Simulation summary

As dangling bond (backed by two Ga and one As) with added F near the interface of Al2O3 on As-terminated GaAs(001), in GaAs, 1.2 Å from the lower As-terminated GaAs(001)/Al₂O₃ interface (no. 2) | r²SCAN (remark: one site in one model; shallow levels aren't counted; a lower structure may be missing; the passivant doesn't stay bonded at the defect; the defect moves or rebonds away from this site; its depth differs with its charge) | charge state with minimum formation energy at the GaAs VBM: 0.00 e | stable charge q at the GaAs conduction-band edge Fermi level position: -2 e
As_Ga defect near the HfO₂-on-GaAs(110) interface, GaAs side of interface 2, 4.9 Å in, lower GaAs (110) face against HfO₂, 4 As first neighbours | TASK (remark: one site in one model; shallow levels aren't counted) | charge state with minimum formation energy at the GaAs VBM: 2 e | stable charge q at the GaAs conduction-band edge Fermi level position: -2 e